CaSnTeO6 (space group P-31c, no. 163)
functional: DFT (r2SCAN)
electrons per atom (filled shells, Sn 5s): 0.7
band centre from the valence band top (filled shells, Sn 5s): -5.94 eV
electrons per atom (filled shells, Sn 5p): 0.9
band centre from the valence band top (filled shells, Sn 5p): -3.48 eV
electrons per atom (filled shells, Te 5s): 0.7
band centre from the valence band top (filled shells, Te 5s): -8.95 eV